First-principles data

harmonic transition-state theory on r2SCAN+rVV10//rev-vdW-DF2 gives the reaction MoCp(CO)* → Mo(Cp)* + CO* on Mo(110) (remark: the same calculation in rev-vdW-DF2 missed its lab check on barriers; close to its periodic image, so may depend on the cell's size) a decadic logarithm of the forward rate coefficient in s⁻¹ at 200 °C of 0.8, a decadic logarithm of the forward rate coefficient in s⁻¹ at 300 °C of 3.2 and a decadic logarithm of the forward rate coefficient in s⁻¹ at 400 °C of 4.9.